Computed values

r2SCAN+rVV10 predicts that the reaction Ru(acac)2(CO)2 → Ru(acac)2(CO)* + CO (Ru(acac)2(CO)2 = bis(acetylacetonato)dicarbonylruthenium) at a full inhibitor layer of bis(dimethylamino)dimethylsilane (bound by SiMe2(NMe2)2 + H* → SiC4H12N* + C2H7N; 2.1 per nm²) on a-SiO₂ slab with 4.1 surface OH per nm² (simulation cell cross-section 1.45 nm²) (remark: one patch of a glass that a learned potential made; the slab has a lower form) has a Bader charge on the reacting O atom in the transition state of -1.46 e, a Bader charge on the reacting Ru atom in the transition state of 1.36 e and a Bader charge on the reacting C atom in the transition state of 1.18 e.